First-principles data

| formula | symmetry | system | functional | remark | result |
|---|---|---|---|---|---|
| amorphous InGaZnO4 of low density (5.24 g/cm³) | - | Ga atom (neighbours O at 1.85, 1.88, 2.02 and 2.09 Å; H at 1.68 Å; nearest metal Zn at 3.13 Å; 1.68 Å from the defect) at an O vacancy holding one H (charge -1; as H on metal; the missing O was bonded to 1 In, 1 Ga and 1 Zn; nearest metals Zn at 1.5 Å, Ga at 1.9 Å, In at 2.2 Å, Zn at 2.7 Å and In at 3.1 Å) | r2SCAN meta-GGA | not checked against measurements; a learned potential made the glass; metals trap two of the electrons, and in HSE06 such forms are almost never as stable as charge +1; without the cell's charged background, about 0.2 eV higher per unit of positive charge; with the core hole its sign may differ | initial-state Ga 1s binding energy relative to the average for gallium in the defect-free film 0.14 eV; defect-induced initial-state shift in the Ga 1s binding energy of the same atom -0.08 eV |
| hydrogenated amorphous silicon, with 10% H (modelled as H12Si108) | - | reaction Si-Si + H2O → Si-OH + H-Si of one molecule with one Si-Si bond, at one 2.45 Å bond picked for a low transition state, with the attacked Si bonded to 1 H and 3 Si, and the leaving Si to 4 Si at angles of 109°, 119° and 122° to the bond | transition-state theory on r2SCAN+rVV10 | not checked against measurements; a learned potential made the glass; some cells of the glass have a lower form; may be several orders of magnitude too high; no tunnelling or back reaction | lg r at 25 °C (reaction frequency r per bond in s⁻¹, gas uptake equilibrated at 1 bar) -7.4 |
| MgO (magnesium oxide) | Fm-3m, no. 225 | lattice Mg atom given an initial recoil energy, PKA coordinated by 6 O, 184-atom supercell, 0 K, recoil direction [-1 -0.15 0.14], 12° from the direction to a bonded neighbor, impact parameter 0.4 Å with the O atom 2.0 Å ahead | r2SCAN molecular dynamics | not checked against measurements | E_stored (relaxed defects, E_PKA = 81 eV) 9.40 eV; E_stored (relaxed defects, E_PKA = 88.7 eV) 10.04 eV |
| (001)-(2×1) surface of Ge, clean away from the reaction site | - | reaction Cl* + H* → HCl(g) (recombinative desorption) at the two atoms of one dimer (Ge-Cl and Ge-H), 2.56 nm² slab cell | HSE06-D3(BJ)//r2SCAN+rVV10 | not checked against measurements | reaction energy to the separated products 1.90 eV; E_rxn, adsorbed final state, no desorption 1.58 eV; E_des of the gaseous product 0.32 eV |
| zinc-blende AlAs | F-43m | Ge on Al's site, charge +1, no free-carrier scattering, 1e20 defects/cm³ | HSE06 (partly with r2SCAN force constants) + T-matrix and Boltzmann transport | the same calculation in r2SCAN missed its lab check on dopants that give free carriers | average mass-only phonon-defect scattering rate at 0.5 THz 0.0060 ns⁻¹; average mass-only phonon-defect scattering rate at 1 THz 0.12 ns⁻¹; average mass-only phonon-defect scattering rate at 1.5 THz 0.89 ns⁻¹; average mass-only phonon-defect scattering rate at 2 THz 5.9 ns⁻¹; average mass-only phonon-defect scattering rate at 3 THz 26 ns⁻¹; average mass-only phonon-defect scattering rate at 4 THz 15 ns⁻¹ |
| *BH3 → *BH2 + *H on Mo(110) predosed with chlorine to 5.3 atoms nm⁻² | - | simulation cell of 1.12 nm² in the surface plane | harmonic transition-state theory on optB88-vdW//rev-vdW-DF2 | the same calculation in rev-vdW-DF2 missed its lab check on clean surfaces' barriers | log10 of the forward rate constant in s⁻¹ at 200 °C 10.8; log10 of the forward rate constant in s⁻¹ at 300 °C 11.3; log10 of the forward rate constant in s⁻¹ at 400 °C 11.7 |
| NiF* → Ni* + F* on Si-terminated NiSi2(111) | - | - | harmonic transition-state theory on r2SCAN+rVV10//rev-vdW-DF2 | the same calculation in rev-vdW-DF2 missed its lab check on barriers; the saddle is mainly another motion than the bond's breaking | log10 of the forward rate constant in s⁻¹ at 200 °C 11.9; log10 of the forward rate constant in s⁻¹ at 300 °C 11.9; log10 of the forward rate constant in s⁻¹ at 400 °C 11.9; lg(k_rev/s⁻¹) at 300 °C, site-normalised, unit coverages -2.5 |
| isolated neutral Cs–W atom pair | - | lowest electronic state found, positive when W carries the partial positive charge | scalar-relativistic r2SCAN | - | dipole moment μ at an interatomic distance of 0.4 Å 0.41 D; dipole moment μ at an interatomic distance of 0.45 Å 3.18 D; dipole moment μ at an interatomic distance of 0.5 Å 3.03 D; dipole moment μ at an interatomic distance of 0.6 Å -1.75 D; dipole moment μ at an interatomic distance of 0.7 Å -5.81 D; dipole moment μ at an interatomic distance of 0.8 Å -5.80 D |